Simulation summary

formula & system & functional & remark & result \\
\hline
amorphous HfO$_{2}$ with adsorbed O-Co(C$_{5}$H$_{5}$)* (OH density 6.7 per nm²) from the reaction of cobaltocene (CoCp2) with O-H* that releases cyclopentadiene & H2 adsorbed, 1.19 nm² surface unit cell, gas-phase pressure of 10 Pa & transition-state theory on ωB97M-V//r2SCAN+rVV10 & not checked against measurements; one patch of a glass that a learned potential made; the precursor's own reaction is doubtful; the reference surface relaxed to a lower form & log10(equilibrium coverage) of the molecularly adsorbed species at 250 °C, as a fraction of sites and with reactions neglected -7.4 \\
methylated amorphous SiO$_{2}$ with 2.8 × 10¹⁴ Si-CH$_{3}$/cm² and 1.4 × 10¹⁴ OH/cm² (SiOCH model) & reaction O-H* + NiCp2 → O-Ni(C5H5)* + CpH (NiCp2 = bis(cyclopentadienyl)nickel) at a full inhibitor layer of (dimethylamino)trimethylsilane (bound by SiMe3(NMe2) + H* → SiC3H9* + C2H7N; 0.7 per nm²), 1.45 nm² surface unit cell, gas-phase pressure of 10 Pa & transition-state theory on HSE06-D3(BJ)//r2SCAN+rVV10 & not checked against measurements; one patch of a glass that a learned potential made; the slab may have a lower form; with estimated vibrations & log₁₀ of the net reaction rate per surface site (s⁻¹) at 150 °C, side reactions ignored -13.7; log₁₀ of the net reaction rate per surface site (s⁻¹) at 250 °C, side reactions ignored -11.2; log₁₀ of the net reaction rate per surface site (s⁻¹) at 350 °C, side reactions ignored -9.5 \\
bare (111) face of copper & reaction [C4H9S]* + Co(CO)3(NO) → [C4H9S]Co(CO)2(NO)* + CO at a full inhibitor layer of butanethiol (bound by BuSH → C4H9S* + ½ H2; 6.1 per nm²), less one molecule per cell,, 1.48 nm² surface unit cell, gas-phase pressure of 10 Pa & transition-state theory on rev-vdW-DF2//r2SCAN+rVV10 & not checked against measurements; the top may be a constrained point on the way into the layer; with estimated vibrations & log₁₀ of the net reaction rate per surface site (s⁻¹) at 150 °C, side reactions ignored -13.2; log₁₀ of the net reaction rate per surface site (s⁻¹) at 250 °C, side reactions ignored -10.7; log₁₀ of the net reaction rate per surface site (s⁻¹) at 350 °C, side reactions ignored -9.0 \\
bare (110) face of tungsten & reaction C9H13O3Si* + H2 → SiPh(OMe)3 + H* at a full inhibitor layer of trimethoxy(phenyl)silane (bound by SiPh(OMe)3 → SiC9H13O3* + ½ H2; 1.3 per nm²), 1.48 nm² surface unit cell, gas-phase pressure of 10 Pa & transition-state theory on optB88-vdW//r2SCAN+rVV10 & r2SCAN+rVV10 missed its lab check on layers' densities and losses; some of the layer's molecules broke further as it was packed & k$_{B}$ T² d ln k/dT for the reaction from the adsorbed state at 250 °C 0.52 eV; lg(k/s⁻¹) for the reaction starting from the adsorbed state, 250 °C 6.6; log10 of the rate constant of the reverse reaction in s⁻¹ at 250 °C -0.8; E$_{A}$ (Arrhenius) for volatile product desorption at 250 °C 3.36 eV; decadic logarithm of the rate constant for release of the gaseous product from the surface in s⁻¹ at 250 °C -9.8; log10 of the probability of reaction per gas-surface collision at 250 °C -15.1 \\
bare TiN(100) & TiBr4 adsorbed on a full inhibitor layer of aniline (bound by aniline → C6H6N* + ½ H2; 4.5 per nm²), 1.78 nm² cell & r2SCAN+rVV10 & not checked against measurements & ΔE$_{ads}$ for the molecularly adsorbed state (negative = stable) -0.47 eV \\
bare (0001) face of ruthenium & reaction Ru(EtCp)2 → C14H17Ru* + H* (by C-H scission; Ru(EtCp)2 = bis(ethylcyclopentadienyl)ruthenium) at a full inhibitor layer of (tert-butyl)(dimethylamino)dimethylsilane (bound by SiMe2(tBu)(NMe2) → SiC8H20N* + ½ H2; 1.9 per nm²), less one molecule per cell,, 1.57 nm² periodic slab model & optB88-vdW//r2SCAN+rVV10 & not checked against measurements; the inhibitors move aside, over an unknown barrier & adsorbed-product state energy with respect to the isolated reactants -1.90 eV \\
OH-terminated wz-CoO(0001), 5.7 bridge-bonded OH per nm², a model for cobalt's native oxide & reaction Ru(cymene)(chd) → Ru(cymene)* + chd (Ru(cymene)(chd) = (1,3-cyclohexadiene)(p-cymene)ruthenium), 1.40 nm² surface unit cell, gas-phase pressure of 10 Pa & transition-state theory on optB88-vdW//r2SCAN+rVV10 & r2SCAN+rVV10 missed its lab check on sticking probabilities; a higher saddle may lie on the way; a lower path may exist; the saddle covers only part of the step; this method nearly closes the oxide's gap; with estimated vibrations & log₁₀ of the net reaction rate per surface site (s⁻¹) at 150 °C, side reactions ignored -6.2; log₁₀ of the net reaction rate per surface site (s⁻¹) at 250 °C, side reactions ignored -5.0; log₁₀ of the net reaction rate per surface site (s⁻¹) at 350 °C, side reactions ignored -4.3; log₁₀ of the net reaction rate per surface site (s⁻¹) at 450 °C, side reactions ignored -3.8 \\
(0001) facet of hexagonal La$_{2}$O$_{3}$ bearing 10.0 hydroxyl (OH) groups per square nanometer & reaction O-H* + Hf(NMe2)4 → O-Hf(NMe2)3* + HNMe2 (Hf(NMe2)4 = tetrakis(dimethylamido)hafnium) at a full inhibitor layer of butanethiol (bound by BuSH + OH* → C4H9S* + H2O; 5.8 per nm²), less one molecule per cell,, 1.20 nm² surface unit cell, gas-phase pressure of 10 Pa & transition-state theory on rev-vdW-DF2//r2SCAN+rVV10 & not checked against measurements; from a constrained structure, not a true saddle; the final products' energy is unknown; the slab has a lower form; the surface has many forms, and lower ones may exist; with estimated vibrations & log₁₀ of the net reaction rate per surface site (s⁻¹) at 150 °C, side reactions ignored -65.1; log₁₀ of the net reaction rate per surface site (s⁻¹) at 250 °C, side reactions ignored -54.2; log₁₀ of the net reaction rate per surface site (s⁻¹) at 350 °C, side reactions ignored -46.8 \\